Computed values

[a mean-field microkinetic model on r2SCAN+rVV10//rev-vdW-DF2 (worse than guessing on published processes)] CoAl atomic layer deposition (thermal, dose order CoCp(CO)2, AlCl3, H2, starting surface Al/Co-terminated CoAl(110)), doses: 10 Pa for 2 s then 100 Pa for 10 s then 100 Pa for 10 s, with 5 s purges (remark: this model missed its lab check; the model has no sink for the precursor's carbon, so any that stays limits growth; the slab's lower magnetic state isn't used; self-limited growth, off the film's composition): net growth per cycle (GPC) of Al at 400 °C = 0.021 atoms/nm², net growth per cycle (GPC) of Co at 400 °C = 4.0 atoms/nm²
[a mean-field microkinetic model on optB88-vdW//rev-vdW-DF2 (worse than guessing on published processes)] thermal ALD of RuAl on Al-terminated RuAl(100) from Ru(EtCp)2, then AlH3(N(CH3)3), doses: 10 Pa for 2 s then 100 Pa for 10 s, with 5 s purges (remark: this model missed its lab check; depends on steps whose barriers are unknown; the model has no sink for the precursor's carbon, so any that stays limits growth; no growth of RuAl; that may be false, as this functional puts deposition too far uphill; not yet steady): net growth per cycle (GPC) of Al at 100 °C = 0.0069 atoms/nm², net growth per cycle (GPC) of Ru at 100 °C = 0.00 atoms/nm²
[a mean-field microkinetic model on RPBE//rev-vdW-DF2 (worse than guessing on published processes)] thermal ALD of Al3Ta on Al-terminated Al3Ta(110) from TaF5, then Al(CH3)2Cl, then H2, doses: 10 Pa for 2 s then 100 Pa for 10 s then 100 Pa for 10 s, with 5 s purges (remark: this model missed its lab check; saturation is unsure, as dense layers rebuild the surface; self-limited growth, off the film's composition): net growth per cycle (GPC) of Al at 200 °C = 0.013 atoms/nm², net growth per cycle (GPC) of Ta at 200 °C = 0.27 atoms/nm²
[a mean-field microkinetic model on rev-vdW-DF2 (worse than guessing on published processes)] thermal ALD of TiAl on Al-terminated γ-TiAl(110) from TiCpCl3, then Al(CH3)3, doses: 10 Pa for 2 s then 100 Pa for 10 s, with 5 s purges (remark: this model missed its lab check; the model has no sink for the precursor's carbon, so any that stays limits growth; no growth of TiAl, with solid TiC favoured; that may be false, as this functional puts deposition too far uphill): net growth per cycle (GPC) of Al at 100 °C = 0.00 atoms/nm², net growth per cycle (GPC) of Ti at 100 °C = 0.00 atoms/nm²
[a mean-field microkinetic model on rev-vdW-DF2 (worse than guessing on published processes)] thermally activated ALD of Al3Sc on (111)-oriented, Al/Sc-terminated Al3Sc with consecutive Sc[MeC(NMe)2]3, AlI3 and H2 doses in each cycle, doses: 10 Pa for 2 s then 100 Pa for 10 s then 100 Pa for 10 s, with 5 s purges, Me-amd: N,N'-dimethylacetamidinate (remark: this model missed its lab check; the precursor already loosens a ligand as it lands; the model has no sink for the precursor's carbon, so any that stays limits growth; saturation is unsure, as dense layers rebuild the surface; etching, with solid ScN favoured; that may be false, as this functional puts deposition too far uphill; the outcome rests on a by-product's vapour pressure, which is very unsure): net growth per cycle (GPC) of Al at 300 °C = -3.9 atoms/nm², net growth per cycle (GPC) of Sc at 300 °C = -1.3 atoms/nm²
[a mean-field microkinetic model on rev-vdW-DF2 (worse than guessing on published processes)] thermal ALD of CuAl2 on Al-terminated θ-CuAl2(001) from Cu(hfac)(vtms), then AlH(CH3)2, doses: 10 Pa for 2 s then 100 Pa for 10 s, with 5 s purges, hfac: hexafluoroacetylacetonate, vtms: vinyltrimethylsilane, SiC5H12 (remark: this model missed its lab check; the model has no sink for the precursor's carbon, so any that stays limits growth; some by-products' volatility is assumed; saturation is unsure, as dense layers rebuild the surface; the cycles deposit an excess of the co-reactant's metal, with solid Al2O3 favoured; the co-reactant alone keeps depositing its own metal): net growth per cycle (GPC) of Al at 200 °C = 3700 atoms/nm², net growth per cycle (GPC) of Cu at 200 °C = 0.00 atoms/nm²
[a mean-field microkinetic model on rev-vdW-DF2 (worse than guessing on published processes)] RhAl-on-RhAl(110) thermal ALD (Al/Rh-terminated starting surface, RhCl3 pulse then Al(CH3)3 pulse), doses: 10 Pa for 2 s then 100 Pa for 10 s, with 5 s purges (remark: this model missed its lab check; growth from the precursor alone may be false; saturation is unsure, as dense layers rebuild the surface; unlimited, CVD-like growth from an endless supply of gas, off the film's composition, with solid C favoured; not yet steady; growth may be false, as a reactant would probably just condense): net growth per cycle (GPC) of Al at 200 °C = 0.13 atoms/nm², net growth per cycle (GPC) of Rh at 200 °C = 0.23 atoms/nm²
[a mean-field microkinetic model on r2SCAN+rVV10//rev-vdW-DF2 (worse than guessing on published processes)] NiAl-on-NiAl(110) thermal ALD (Al/Ni-terminated starting surface, NiCl2 pulse then AlH(CH3)2 pulse), doses: 10 Pa for 2 s then 100 Pa for 10 s, with 5 s purges (remark: this model missed its lab check; growth from the precursor alone may be false; saturation is unsure, as dense layers rebuild the surface; growth, with solid C favoured; the amount may depend on the film's assumed reach; the co-reactant alone keeps depositing its own metal): net growth per cycle (GPC) of Al at 400 °C = 28 atoms/nm², net growth per cycle (GPC) of Ni at 400 °C = 20 atoms/nm²
[a mean-field microkinetic model on RPBE//rev-vdW-DF2 (worse than guessing on published processes)] TiF4/Al(CH3)2Cl/H2 thermal ALD of Al3Ti (dosed in that order) on Al-terminated Al3Ti(110), doses: 10 Pa for 2 s then 100 Pa for 10 s then 100 Pa for 10 s, with 5 s purges (remark: this model missed its lab check; saturation is unsure, as dense layers rebuild the surface; the cycles deposit an excess of the co-reactant's metal, with solid C favoured; the amount may depend on the film's assumed reach; the co-reactant alone keeps depositing its own metal): net growth per cycle (GPC) of Al at 400 °C = 24 atoms/nm², net growth per cycle (GPC) of Ti at 400 °C = 0.00 atoms/nm²
[a mean-field microkinetic model on optB88-vdW//rev-vdW-DF2 (worse than guessing on published processes)] thermal ALD of IrAl on Al/Ir-terminated IrAl(110) from Ir(acac)(CO)2, then Al(N(CH3)2)3, then H2, doses: 10 Pa for 2 s then 100 Pa for 10 s then 100 Pa for 10 s, with 5 s purges, acac: acetylacetonate (remark: this model missed its lab check; growth from the precursor alone may be false; the model has no sink for the precursor's carbon, so any that stays limits growth; no growth of IrAl, with solid Al2O3 favoured; that may be false, as this functional puts deposition too far uphill; not yet steady): net growth per cycle (GPC) of Al at 100 °C = 0.00 atoms/nm², net growth per cycle (GPC) of Ir at 100 °C = 0.032 atoms/nm²